DFT results

Calculations on Ag₃MgSr₂ (Cm) with r2SCAN yield an elastic modulus c11 of 59.5 GPa, an elastic modulus c12 of 29.6 GPa, an elastic modulus c13 of 25.4 GPa, an elastic modulus c22 of 64.2 GPa, an elastic modulus c23 of 35.7 GPa and an elastic modulus c33 of 52.5 GPa. With r2SCAN, we obtain for GdMo2Al4 (I4/mmm) a magnitude of C_Q(Mo) of 5.75 MHz, a Mo NQR frequency ν_NQR (highest line) of 1.73 MHz, a V_zz(Al) of -2.88 ×10²¹ V/m², an asymmetry parameter of the electric field gradient at Al of 0.30, a magnitude of C_Q(Al) of 10.2 MHz and an Al NQR frequency ν_NQR (highest line) of 3.01 MHz. Calculations on As₂BaLaPd₂ (P3̄m1) with r2SCAN yield a volume per atom of 24.3 Å3/atom. Calculations on AgAlS₄Sn (Imma) with r2SCAN yield a hole effective mass along the c axis of 0.68 m0, a hole eff. mass (a direction) of 0.75 m0 and a hole mass along the b-axis of 1.1 m0.